First-principles data

Crystal	Space group	System	Theory	Volume [Å³/atom]
Al3InAsBi3	Pmm2	-	r²SCAN	31.1
AsCdNZr	R-3m	-	PET-OMat-S (machine-learned potential)	18.2
Ag4La	I4/mmm	-	r2SCAN+SOC	21.8
InRu3Zr2	P4/mmm	-	PET-MAD-S 1.6 (machine-learned potential)	17.1
Al2PSb	R3m	(0001)-plane biaxial strain: +2.4%	LDA	24.8
Ge2Ni2PdV	P4mm	at a pressure of 5 GPa	r2SCAN+SOC	13.0
Ag6AsPS8	Pm	-	PET-MAD-S 1.6 (machine-learned potential)	21.8
Bi2KNbO6	C2/m	-	HSE06	16.3